Calculated properties

r2SCAN+rVV10 gives an adsorbed Ir cluster of 2 atoms on alpha-cristobalite SiO2 (101) having 4.9 Si-CH3 terminations per nm² (non-reacted adsorption configuration) (remark: this method missed its lab check; rests on an intact structure that is metastable against reacting with the surface; the flat form isn't level) an energy of the heaped or upright form less the flat-lying form of -0.37 eV.
r2SCAN+rVV10 gives Ni_2 on single-layer MoSe2 (non-reacted adsorption configuration) (remark: this method missed its lab check; rests on an intact structure that is metastable against reacting with the surface) an energy of the heaped or upright form less the flat-lying form of 0.91 eV.